With DFT-HSE06, we obtain for a defect pair of Li incorporated on the Ga sublattice and Mn incorporated on the Ga sublattice in wurtzite gallium nitride (charge +1, spin 1/2, about Cs symmetry, nucleus: Ga with 4 N at 1.92 to 2.03 Å, 3.2 Å from the atom with the most spin, mean of 2 alike) (remark: the ground state is unsure; may not be the lowest state of this charge; may be spin-contaminated; the isotropic part lacks core polarization) a Fermi contact term for ⁶⁹Ga of 52.7 MHz and a Ga-69 dipolar hyperfine constant A_dip (A∥ = A_iso + 2A_dip) of 3.77 MHz.
With PBEsol on HSE06 geometries, we obtain for Cr on Ga's site in zinc-blende GaAs [F-43m] (charge 0, spin 3/2, about C3v symmetry, nucleus: Ga with 4 As at 2.44 to 2.45 Å, 4.1 Å from the atom with the most spin, mean of 3 alike) (remark: the isotropic part lacks core polarization) a Fermi contact term for ⁶⁹Ga of 57.6 MHz and a Ga-69 dipolar hyperfine constant A_dip (A∥ = A_iso + 2A_dip) of 1.43 MHz.
Calculations on Al on Zn's site next to Li on Zn's site in InGaZnO4 [P2/m] (Ga and Zn ordered in rows, charge +1, spin 1/2, about C1 symmetry, nucleus: Ga with 4 O at 1.84 to 1.89 Å, 2.63 Å from the atom with the most spin) with DFT-HSE06 (remark: the isotropic part lacks core polarization) yield a Fermi contact term for ⁶⁹Ga of -42.0 MHz and a Ga-69 dipolar hyperfine constant A_dip (A∥ = A_iso + 2A_dip) of -0.65 MHz.
Calculations on a defect pair of Sn incorporated on the Ga sublattice and an O interstitial in monoclinic gallium oxide (charge 0, spin 1/2, on the Ga site with 6 O at a mean 2.00 Å, about C1 symmetry, nucleus: Ga with 6 O at 1.86 to 2.20 Å, 3.37 Å from the atom with the most spin) with DFT-HSE06 (remark: this charge is never the stable one; the isotropic part lacks core polarization) yield a Fermi contact term for ⁶⁹Ga of -27.5 MHz and a Ga-69 dipolar hyperfine constant A_dip (A∥ = A_iso + 2A_dip) of 0.65 MHz.